1. orthorhombic Nb2NiSi2 (space group Immm): PET-OMat-S (machine-learned potential) bulk modulus K 190 GPa
2. eta-AuSn4 (space group Ccce), (010) face, 11.7 Å thin film: r²SCAN vacuum work function 4.1 eV
3. hexagonal La3PdSn3Ge2 (space group P-62m), (10-10) face, 13.2 Å thin film: r²SCAN (remark: doubtful: the reference from which the result counts may be unsound) γ_surf 0.6 J/m^2
4. tetragonal LaNi2SnP (space group P4/nmm): PBEsol formation energy -0.8 eV per atom
5. tetragonal MnAu3 (space group I4/mmm), (100) face, 6.0 Å thin film: BEEF-vdW (remark: doubtful) spin polarization around the Fermi energy -25.04 %
6. cubic Nb6MnAl (space group Pm-3), substitutional Co impurity at the Mn site, 1 out of 4: LDA (remark: doubtful: it includes the strain energy of another functional's geometry) substitutional energy -0.2 eV
7. monoclinic CuC4N2H4Cl2 (space group C2/m), nanosheet, 1L: BEEF-vdW ionisation energy 5.9 eV
8. trigonal Ba3Fe2ZnO9 (space group P-3m1): r²SCAN density of states within about 0.4 eV of the Fermi energy 0.274 states/eV per atom, spin polarization around the Fermi energy -29.28 %, maximum site-projected spin moment 2.692 μB
9. monoclinic Zr2TaTe6 (space group C2/m): MS1 density of states within about 0.2 eV of the Fermi energy 0.446 states/eV per atom
10. tetragonal RbAuS2 (space group P4/mbm), (100) face, 15.3 Å thin film: optB88-vdW CBM depth below vacuum 4.6 eV
11. orthorhombic ordered Hg0.25Zn0.75S (space group Amm2): WC bulk modulus K 83 GPa
12. orthorhombic ordered MnAl2.5Ga0.5 (space group Cmmm): PBEsol bulk modulus K 125 GPa
13. monoclinic PtCuAl4 (space group C2/m), (001) face, 14.1 Å thin film: r²SCAN density of states within about 0.2 eV of the Fermi energy 0.370 states/eV per atom
14. RhGa3 (space group P42/mnm), (100) surface, 16.2 Å film: r2SCAN+SOC (remark: doubtful: it includes the strain energy of another functional's geometry) γ_surf 1.4 J/m^2
15. tetragonal YIn6GaN8 (space group P-42m), substitutional Hg impurity at the In site (site 3 of 3), 1 out of 12: r2SCAN+rVV10 substitutional energy 3.5 eV
16. cubic PdAgTl2Cl6 (space group Fm-3m), neutral Tl vacancy, supercell size: 40 atoms: PBEsol density of states within about 0.4 eV of the Fermi energy 0.223 states/eV per atom